Computed values

PdPt4Au4 (space group I4/mmm) by r²SCAN -> 4d orbital population per Pd atom (occupied states) 9.4, EF-referenced center of mass of the occupied Pd 4d partial DOS -2.14 eV, 5d orbital population per Pt atom (occupied states) 9.1, EF-referenced center of mass of the occupied Pt 5d partial DOS -2.73 eV, 5d orbital population per Au atom (occupied states) 9.7, EF-referenced center of mass of the occupied Au 5d partial DOS -4.17 eV
Au4Ag4La3 (space group Immm) by r²SCAN -> 5d orbital population per Au atom (occupied states) 9.6, EF-referenced center of mass of the occupied Au 5d partial DOS -4.80 eV
Al2BaSiS6 (space group P1) by r²SCAN -> 5p orbital population per Ba atom (occupied states) 6.0, Ba 5p-band center vs. VBM (occupied states) -12.21 eV, 3p orbital population per Al atom (occupied states) 1.6, 3p orbital population per Si atom (occupied states) 2.2, 3p orbital population per S atom (occupied states) 4.8, S 3p-band center vs. VBM (occupied states) -1.96 eV
Ag3VO4 (space group I-42m) by r²SCAN -> 4d orbital population per Ag atom (occupied states) 9.9, Ag 4d-band center vs. VBM (occupied states) -2.07 eV, 3d orbital population per V atom (occupied states) 3.0, V 3d-band center vs. VBM (occupied states) -4.12 eV, 2p orbital population per O atom (occupied states) 4.9, O 2p-band center vs. VBM (occupied states) -3.65 eV
Zn10AgY (space group Pmmm) by r²SCAN -> 4d orbital population per Y atom (occupied states) 2.9, EF-referenced center of mass of the occupied Y 4d partial DOS -2.03 eV, 4d orbital population per Ag atom (occupied states) 9.9, EF-referenced center of mass of the occupied Ag 4d partial DOS -4.70 eV, 3d orbital population per Zn atom (occupied states) 10, EF-referenced center of mass of the occupied Zn 3d partial DOS -7.80 eV
Ga2ZnS4 (space group P-42m) by r²SCAN -> 3d orbital population per Zn atom (occupied states) 10, Zn 3d-band center vs. VBM (occupied states) -6.06 eV, 4s orbital population per Ga atom (occupied states) 1.0, Ga 4s-band center vs. VBM (occupied states) -7.46 eV, 4p orbital population per Ga atom (occupied states) 1.7, 3p orbital population per S atom (occupied states) 4.7
InZr2(PO4)3 (space group R-3c) by r²SCAN -> 5s orbital population per In atom (occupied states) 1.9, In 5s-band center vs. VBM (occupied states) -0.86 eV, 5p orbital population per In atom (occupied states) 0.4, In 5p-band center vs. VBM (occupied states) -3.52 eV, 4d orbital population per Zr atom (occupied states) 1.7, Zr 4d-band center vs. VBM (occupied states) -4.65 eV
Y3SbO7 (space group Cmcm) by r²SCAN -> 4d orbital population per Y atom (occupied states) 1.1, Y 4d-band center vs. VBM (occupied states) -2.45 eV, 5s orbital population per Sb atom (occupied states) 0.7, Sb 5s-band center vs. VBM (occupied states) -7.95 eV, 5p orbital population per Sb atom (occupied states) 1.1, Sb 5p-band center vs. VBM (occupied states) -4.70 eV
BiRh7 (space group Fm-3m) by r²SCAN -> 4d orbital population per Rh atom (occupied states) 8.2, EF-referenced center of mass of the occupied Rh 4d partial DOS -2.72 eV, 6s orbital population per Bi atom (occupied states) 1.6, EF-referenced center of mass of the occupied Bi 6s partial DOS -11.95 eV, 6p orbital population per Bi atom (occupied states) 2.9, EF-referenced center of mass of the occupied Bi 6p partial DOS -5.22 eV
C10H17N3O6 (space group P-1) by r2SCAN+rVV10 -> 2p orbital population per C atom (occupied states) 2.8, C 2p-band center vs. VBM (occupied states) -5.67 eV, 1s orbital population per H atom (occupied states) 0.6, H 1s-band center vs. VBM (occupied states) -6.02 eV, 2p orbital population per O atom (occupied states) 4.6, O 2p-band center vs. VBM (occupied states) -3.97 eV
RbAmW2O8 (space group C2/c) by r²SCAN -> 4p orbital population per Rb atom (occupied states) 6.0, Rb 4p-band center vs. VBM (occupied states) -10.10 eV, 6d orbital population per Am atom (occupied states) 1.1, Am 6d-band center vs. VBM (occupied states) -4.64 eV, 5f orbital population per Am atom (occupied states) 6.2, Am 5f-band center vs. VBM (occupied states) -0.50 eV
PuLa3Cs4Te8 (space group R-3m) by r2SCAN+rVV10 -> 5f orbital population per Pu atom (occupied states) 5.3, Pu 5f-band center vs. VBM (occupied states) -0.63 eV, 5s orbital population per Te atom (occupied states) 1.7, Te 5s-band center vs. VBM (occupied states) -10.09 eV, 5p orbital population per Te atom (occupied states) 4.8, Te 5p-band center vs. VBM (occupied states) -1.56 eV
W2Y5C7 (space group Cmmm) by r²SCAN -> 4d orbital population per Y atom (occupied states) 2.0, EF-referenced center of mass of the occupied Y 4d partial DOS -3.00 eV, 5d orbital population per W atom (occupied states) 4.6, EF-referenced center of mass of the occupied W 5d partial DOS -3.03 eV, 2p orbital population per C atom (occupied states) 3.3, EF-referenced center of mass of the occupied C 2p partial DOS -3.80 eV
PdNbTi (space group P4/nmm) by r²SCAN -> 3d orbital population per Ti atom (occupied states) 2.7, EF-referenced center of mass of the occupied Ti 3d partial DOS -1.68 eV, 4d orbital population per Nb atom (occupied states) 4.4, EF-referenced center of mass of the occupied Nb 4d partial DOS -1.72 eV, 4d orbital population per Pd atom (occupied states) 9.3, EF-referenced center of mass of the occupied Pd 4d partial DOS -3.41 eV
Ba2Pd4AuSn3 (space group P-4m2) by r²SCAN -> 5s orbital population per Sn atom (occupied states) 1.6, EF-referenced center of mass of the occupied Sn 5s partial DOS -7.40 eV, 5p orbital population per Sn atom (occupied states) 2.9, EF-referenced center of mass of the occupied Sn 5p partial DOS -2.58 eV
PtMn2Ti3 (space group P4/mmm) by r²SCAN -> 3d orbital population per Ti atom (occupied states) 2.9, EF-referenced center of mass of the occupied Ti 3d partial DOS -1.98 eV, 3d orbital population per Mn atom (occupied states) 6.0, EF-referenced center of mass of the occupied Mn 3d partial DOS -1.36 eV, 5d orbital population per Pt atom (occupied states) 8.9, EF-referenced center of mass of the occupied Pt 5d partial DOS -4.35 eV
AuIn5Te8 (space group P-42m) by r2SCAN+rVV10 -> 5d orbital population per Au atom (occupied states) 9.8, Au 5d-band center vs. VBM (occupied states) -3.40 eV, 5s orbital population per In atom (occupied states) 1.1, In 5s-band center vs. VBM (occupied states) -6.26 eV, 5p orbital population per In atom (occupied states) 1.7, 5s orbital population per Te atom (occupied states) 1.7
FeCs3O4 (space group Imm2) by r2SCAN+U -> 5p orbital population per Cs atom (occupied states) 5.9, Cs 5p-band center vs. VBM (occupied states) -8.31 eV, 3d orbital population per Fe atom (occupied states) 5.7, Fe 3d-band center vs. VBM (occupied states) -5.11 eV, 2p orbital population per O atom (occupied states) 5.0, O 2p-band center vs. VBM (occupied states) -2.52 eV
Ga3V4Zr2C3 (space group C2/c) by r²SCAN -> 4d orbital population per Zr atom (occupied states) 3.0, EF-referenced center of mass of the occupied Zr 4d partial DOS -2.89 eV, 3d orbital population per V atom (occupied states) 3.9, EF-referenced center of mass of the occupied V 3d partial DOS -2.61 eV, 4s orbital population per Ga atom (occupied states) 1.0, EF-referenced center of mass of the occupied Ga 4s partial DOS -7.31 eV
UTl2Se2S2 (space group Immm) by r2SCAN+rVV10 -> 6s orbital population per Tl atom (occupied states) 1.8, Tl 6s-band center vs. VBM (occupied states) -4.36 eV, 6p orbital population per Tl atom (occupied states) 1.0, 6d orbital population per U atom (occupied states) 2.9, 5f orbital population per U atom (occupied states) 2.8, U 5f-band center vs. VBM (occupied states) -1.59 eV
La3Ni8Ag (space group R3m) by r²SCAN -> 4d orbital population per Ag atom (occupied states) 9.7, EF-referenced center of mass of the occupied Ag 4d partial DOS -5.03 eV
Pt2Sc2La (space group I4/mmm) by r²SCAN -> 5d orbital population per Pt atom (occupied states) 8.9, EF-referenced center of mass of the occupied Pt 5d partial DOS -3.87 eV
HgBaSbH (space group P3m1) by r2SCAN+rVV10 -> 5p orbital population per Ba atom (occupied states) 6.0, Ba 5p-band center vs. VBM (occupied states) -13.56 eV, 5d orbital population per Hg atom (occupied states) 9.9, Hg 5d-band center vs. VBM (occupied states) -7.54 eV, 5s orbital population per Sb atom (occupied states) 1.8, Sb 5s-band center vs. VBM (occupied states) -9.00 eV
CaMn2SbO4 (space group C2/c) by r2SCAN+U -> 3d orbital population per Mn atom (occupied states) 5.2, EF-referenced center of mass of the occupied Mn 3d partial DOS -4.36 eV, 5s orbital population per Sb atom (occupied states) 1.7, EF-referenced center of mass of the occupied Sb 5s partial DOS -8.61 eV, 5p orbital population per Sb atom (occupied states) 2.1, EF-referenced center of mass of the occupied Sb 5p partial DOS -4.73 eV
NbTl2RbBr8 (space group P2/m) by r2SCAN+rVV10 -> 4p orbital population per Br atom (occupied states) 5.3, Br 4p-band center vs. VBM (occupied states) -2.39 eV
SnZn3Ca2 (space group Fmmm) by r²SCAN -> 3d orbital population per Zn atom (occupied states) 10, EF-referenced center of mass of the occupied Zn 3d partial DOS -7.33 eV, 5s orbital population per Sn atom (occupied states) 1.7, EF-referenced center of mass of the occupied Sn 5s partial DOS -7.43 eV, 5p orbital population per Sn atom (occupied states) 4.2, EF-referenced center of mass of the occupied Sn 5p partial DOS -2.14 eV
ordered Sn0.75Ge0.25Te (space group R3m) by r2SCAN+rVV10 -> 5s orbital population per Sn atom (occupied states) 1.9, Sn 5s-band center vs. VBM (occupied states) -6.57 eV, 5p orbital population per Sn atom (occupied states) 2.0, 4s orbital population per Ge atom (occupied states) 1.9, Ge 4s-band center vs. VBM (occupied states) -7.80 eV, 4p orbital population per Ge atom (occupied states) 2.2
AgCr2Te4 (space group Fd-3m) by r2SCAN+rVV10 -> 4d orbital population per Ag atom (occupied states) 9.8, EF-referenced center of mass of the occupied Ag 4d partial DOS -4.36 eV, 3d orbital population per Cr atom (occupied states) 4.9, EF-referenced center of mass of the occupied Cr 3d partial DOS -1.97 eV, 5s orbital population per Te atom (occupied states) 1.8, EF-referenced center of mass of the occupied Te 5s partial DOS -11.10 eV
Y4GaSb (space group C2/c) by r²SCAN -> 5s orbital population per Sb atom (occupied states) 1.5, EF-referenced center of mass of the occupied Sb 5s partial DOS -9.90 eV, 5p orbital population per Sb atom (occupied states) 3.8, EF-referenced center of mass of the occupied Sb 5p partial DOS -3.19 eV
Mg3Cu8In (space group R3m) by r²SCAN -> 3d orbital population per Cu atom (occupied states) 9.8, EF-referenced center of mass of the occupied Cu 3d partial DOS -3.12 eV, 5s orbital population per In atom (occupied states) 1.5, EF-referenced center of mass of the occupied In 5s partial DOS -5.89 eV, 5p orbital population per In atom (occupied states) 3.1, EF-referenced center of mass of the occupied In 5p partial DOS -3.41 eV
AlGa2Ni4Sc (space group R-3m) by r²SCAN -> 3d orbital population per Sc atom (occupied states) 2.0, EF-referenced center of mass of the occupied Sc 3d partial DOS -2.79 eV, 3d orbital population per Ni atom (occupied states) 8.9, EF-referenced center of mass of the occupied Ni 3d partial DOS -2.20 eV, 4s orbital population per Ga atom (occupied states) 1.2, EF-referenced center of mass of the occupied Ga 4s partial DOS -7.58 eV
Sr2Au3ZnGe4 (space group P-4m2) by r²SCAN -> 5d orbital population per Au atom (occupied states) 9.6, EF-referenced center of mass of the occupied Au 5d partial DOS -5.22 eV, 3d orbital population per Zn atom (occupied states) 10, EF-referenced center of mass of the occupied Zn 3d partial DOS -7.52 eV, 4s orbital population per Ge atom (occupied states) 1.7, EF-referenced center of mass of the occupied Ge 4s partial DOS -8.47 eV